SrCaTe2 (R-3m); r²SCAN; E$_f$: -1.98 eV per atom